* Al2CuNi2Co in P-3m1: r2SCAN maximum local magnetic moment 1.25 μ_B, spontaneous magnetization 0.00 T, magnitude of the spin polarisation of the Fermi-level density of states 0.0 %, min(E_non-FM) − EFM -36 meV per magnetic atom
* VScY2O6 in P2_1/c: PBE maximum local magnetic moment 1.43 μ_B, spontaneous magnetization 0.00 T, min(E_non-FM) − EFM -1 meV per magnetic atom
* NaMoO2 in C2/m: r2SCAN crystallographic density Dx 5.62 g/cm3, decomposition energy ΔEd (compound minus competing phases) 133 meV atom⁻¹, energy of cohesion 4.92 eV/atom
* GaV(OH)6 in P1: r²SCAN+U+rVV10 volume 7.2 Å3/atom
* Ba2LaSbO6 in Fm-3m: HSE06 calculated direct gap Eg^dir 5.83 eV
* InZn2AgTe4 in I-42m: r2SCAN total magnetic moment per atom 0.00 μB per atom
* NbI4 in Cmc21: r²SCAN+D4 total magnetic moment per atom 0.00 μB per atom
* Lu2OsCl2 in R-3m: r²SCAN+rVV10 maximum local magnetic moment 0.10 μ_B, spontaneous magnetization 0.07 T, magnitude of the spin polarisation of the Fermi-level density of states 14 %, min(E_non-FM) − EFM 10 meV per magnetic atom
* FeMnYO4 in Imma: r2SCAN E_form -2.44 eV/atom
* Li2ZnSiO4 in I-4: r2SCAN E_form -2.48 eV/atom
* GdBa2Cl7 in P2_1/c: r²SCAN+rVV10 E_form -2.91 eV/atom
* PtBa2LiO6 in Fm-3m: r2SCAN total magnetic moment per atom 0.00 μB per atom
* MnNiF4 in P2_12_12: r²SCAN+U maximum local magnetic moment 4.24 μ_B, spontaneous magnetization 0.00 T, min(E_non-FM) − EFM -23 meV per magnetic atom
* Pt5P2 in C2/c: PBE volume 17.3 Å3/atom
* SnSrBaS4 in P2_1/m: r²SCAN+rVV10 total magnetic moment per atom 0.00 μB per atom
* ScAsO4 in I41/a: HSE06 calculated direct gap Eg^dir 5.82 eV